First-principles data

BEEF-vdW gives Au replacing Fe in rhombohedral Sc2FeCo3 (#166) (sublattice concentration 1/4) a density of states within about 0.4 eV of the Fermi level of 1.063 states/eV per atom, a spin polarisation near the Fermi level of -46.40 %, a net spin moment of the cell of 16.01 μB and a largest spin moment on one atom of 2.180 μB.
r²SCAN predicts that Lu replacing Sc in tetragonal LaSc2O4 (#141) (sublattice concentration 1/8) has a density of states within about 0.4 eV of the Fermi level of 0.393 states/eV per atom.
HISS gives tetragonal ZrNi5Si (#123) a density of states within about 0.4 eV of the Fermi level of 0.219 states/eV per atom.
HSE06+D3(BJ) predicts that YSb4Te7 (P-3m1) has a density of states within about 0.4 eV of the Fermi level of 0.344 states/eV per atom.